- Hf(0001) on HfO2(001) (tetragonal zirconia structure): r2SCAN+rVV10 with HSE06 band edges electron barrier 1.53 eV [observed: Hf on HfO2: Schottky barrier for electrons 2.15 eV (passive or anodic film on its parent metal, in electrolyte, internal photoemission)]
- Re(101̄0) [P6₃/mmc] on top of LaSb₅O₁₂(101̄1) [R3̄m]: r2SCAN+rVV10 with HSE06 band edges (remark: this method failed a lab check: a barrier's change between two metals on one substrate) electron barrier 1.03 eV, hole barrier 3.67 eV
- Pnma HfSi(001) on I41/amd BaCu2O2(112): r2SCAN+rVV10 with HSE06 band edges (remark: this method failed a lab check: a barrier's change between two metals on one substrate) electron barrier 0.581 eV, hole barrier 2.00 eV
- MnAl(001) [P4/mmm] on top of Nd₂O₂Se(011̄1) [P3̄m1]: r2SCAN+rVV10 with HSE06 band edges (remark: this method failed a lab check: a barrier's change between two metals on one substrate; 4f levels left out) electron barrier 0.587 eV, hole barrier 2.40 eV
- Fm-3m Al(111) on P63/mmc Zr2N2S(0001): r2SCAN+rVV10 with HSE06 band edges (remark: this method failed a lab check: a barrier's change between two metals on one substrate) electron barrier -0.0959 eV, hole barrier 1.53 eV
- film of Sn(100) on LaAlO₃(101̄4): r2SCAN+rVV10 with HSE06 band edges electron barrier 1.48 eV
- Na contact on Si(110): r2SCAN with HSE06 band edges electron barrier 0.689 eV, hole barrier 0.430 eV [observed: Na on Si: Schottky barrier for electrons 0.43 eV (300 K, n-type)]
- I41md NbP(001) on P212121 Ag2GeO3(001): r2SCAN+rVV10 with HSE06 band edges (remark: this method failed a lab check: a barrier's change between two metals on one substrate) electron barrier -0.0655 eV, hole barrier 1.30 eV
- NbN(100) [Fm3̄m] on top of NaCl(100) [Fm3̄m]: r2SCAN+rVV10 with HSE06 band edges (remark: this method failed a lab check: a barrier's change between two metals on one substrate) electron barrier 1.71 eV, hole barrier 4.97 eV
- Bi₂Ir₂O₇(110) [Fd3̄m] on top of AlInAs₂(100) [P4̄m2] [zincblende (110)]: r2SCAN+rVV10 with HSE06 band edges (remark: this method failed a lab check: a barrier's change between two metals on one substrate) electron barrier 0.963 eV, hole barrier 0.435 eV
- Ru(101̄1) [P6₃/mmc] on top of ZnSiN₂(010) [Pna2₁]: r2SCAN+rVV10 with HSE06 band edges (remark: this method failed a lab check: a barrier's change between two metals on one substrate) electron barrier 2.50 eV, hole barrier 2.38 eV
- V₃B₄(110) [Immm] on top of BeTe(110) [F4̄3m]: r2SCAN+rVV10 with HSE06 band edges (remark: this method failed a lab check: a barrier's change between two metals on one substrate) electron barrier 1.41 eV, hole barrier 0.976 eV
- 1L-MoS₂ contacted by Zn(0001): r2SCAN+rVV10 with HSE06 band edges (remark: this method failed a lab check: a barrier's change between two contacts, against spectra) electron barrier 0.423 eV, hole barrier 1.65 eV
- VGe₂ contact on Si(100): r2SCAN with HSE06 band edges electron barrier 0.505 eV, hole barrier 0.614 eV
- 1L-SnS contacted by Al(111): r2SCAN+rVV10 with HSE06 band edges (remark: this method failed a lab check: a barrier's change between two contacts, against spectra) electron barrier 0.838 eV, hole barrier 1.30 eV
- Mg(0001) [P6₃/mmc] on top of La₂O₃(0001) [P3̄m1]: r2SCAN+rVV10 with HSE06 band edges (remark: this method failed a lab check: a barrier's change between two metals on one substrate) electron barrier 1.37 eV, hole barrier 3.91 eV
- film of Pb(001) on rutile-type GeO₂(101): r2SCAN+rVV10 with HSE06 band edges electron barrier 0.625 eV
- Pt₂Si(100) [I4/mmm] on top of CuAlO₂(101̄0) [P6₃/mmc]: r2SCAN+rVV10 with HSE06 band edges (remark: this method failed a lab check: a barrier's change between two metals on one substrate) electron barrier 1.91 eV, hole barrier 1.59 eV
- Ta₂Ni(110) [I4/mcm] on top of HfO₂(001) [P4₂/nmc]: r2SCAN+rVV10 with HSE06 band edges (remark: this method failed a lab check: a barrier's change between two metals on one substrate) electron barrier 1.56 eV, hole barrier 4.74 eV
- Fm-3m Ni(111) on P63/mmc MoSe2(0001): r2SCAN+rVV10 with HSE06 band edges (remark: this method failed a lab check: a barrier's change between two metals on one substrate) electron barrier 0.619 eV, hole barrier 0.783 eV [observed: Ni on MoSe2: Schottky barrier for electrons 0.28 eV (8 nm thick flake, FET transfer characteristics), Schottky barrier for holes 0.76 eV (extracted with tunnelling model assuming hole mass 0.64, FET minimum current analysis)]
- CoSn(101̄0) [P6/mmm] on top of CaZn₂P₂(101̄1) [P3̄m1]: r2SCAN+rVV10 with HSE06 band edges (remark: this method failed a lab check: a barrier's change between two metals on one substrate) electron barrier 0.749 eV, hole barrier 0.748 eV
- P4/mmm FePt(100) on R3c BiAlO3(11-20): r2SCAN+rVV10 with HSE06 band edges (remark: this method failed a lab check: a barrier's change between two metals on one substrate) electron barrier 1.43 eV, hole barrier 2.25 eV
- RuB₂(110) [Pmmn] on top of InN(112̄0) [P6₃mc]: r2SCAN+rVV10 with HSE06 band edges (remark: this method failed a lab check: a barrier's change between two metals on one substrate) electron barrier -0.813 eV, hole barrier 1.50 eV
- Pm-3m LaPb3(100) on Fd-3m Si(100): r2SCAN+rVV10 with HSE06 band edges (remark: this method failed a lab check: a barrier's change between two metals on one substrate) electron barrier 0.549 eV, hole barrier 0.566 eV
- Fm-3m Cu(111) on P6322 BaAl2O4(0001): r2SCAN+rVV10 with HSE06 band edges (remark: this method failed a lab check: a barrier's change between two metals on one substrate) electron barrier 2.21 eV, hole barrier 3.42 eV
- P21/m NbSe3(10-1) on R-3m RbYS2(0001): r2SCAN+rVV10 with HSE06 band edges (remark: this method failed a lab check: a barrier's change between two metals on one substrate) electron barrier 2.91 eV, hole barrier 0.309 eV
- monolayer GaSe on NbC(100): r2SCAN+rVV10 with HSE06 band edges (remark: this method failed a lab check: a barrier's change between two contacts, against spectra) electron barrier 0.386 eV, hole barrier 2.60 eV
- BaNb₄O₆(100) [P4/mmm] on top of AgCuS(010) [Cmcm]: r2SCAN+rVV10 with HSE06 band edges (remark: this method failed a lab check: a barrier's change between two metals on one substrate) electron barrier 0.403 eV, hole barrier 0.725 eV
- Li(110) [Im3̄m] on top of MgCN₂(011̄2) [R3̄m], fit 2: r2SCAN+rVV10 with HSE06 band edges (remark: this method failed a lab check: a barrier's change between two metals on one substrate) electron barrier 1.31 eV, hole barrier 3.71 eV
- I4/m Ti4O5(101) on I-42d CuBS2(101): r2SCAN+rVV10 with HSE06 band edges (remark: this method failed a lab check: a barrier's change between two metals on one substrate) electron barrier 1.61 eV, hole barrier 1.13 eV
- Fm-3m Pt(110) on P-4m2 Si3Ge(112) [diamond structure (110)]: r2SCAN+rVV10 with HSE06 band edges (remark: this method failed a lab check: a barrier's change between two metals on one substrate) electron barrier 0.592 eV, hole barrier 0.233 eV
- Sb(0001) [R3̄m] on top of HfS₂(0001) [P3̄m1]: r2SCAN+rVV10 with HSE06 band edges (remark: this method failed a lab check: a barrier's change between two metals on one substrate) electron barrier 0.254 eV, hole barrier 1.59 eV